[LAK] TlZnAsSe (R3m): density of states N(E) averaged over approximately EF ± 0.2 eV = 0.027 states/eV per atom
[GGA-PBEsol] Ti4PdHg (P4/mmm): density of states N(E) averaged over approximately EF ± 0.2 eV = 0.787 states/eV per atom, Hill shear modulus = 56.60 GPa, Hill Young's modulus EH = 149.4 GPa, elastic stiffness constant C11 = 212.2 GPa, elastic stiffness constant C12 = 94.45 GPa, elastic stiffness constant C13 = 121.9 GPa
[GGA-PBEsol] Pd3Cu (P63/mmc): density of states N(E) averaged over approximately EF ± 0.2 eV = 1.087 states/eV per atom, Hill shear modulus = 51.87 GPa, Hill Young's modulus EH = 142.9 GPa, elastic stiffness constant C11 = 284.3 GPa, elastic stiffness constant C12 = 171.8 GPa, elastic stiffness constant C13 = 134.5 GPa
[r²SCAN+SOC] GaPtCaBa (R3m): density of states N(E) averaged over approximately EF ± 0.2 eV = 0.893 states/eV per atom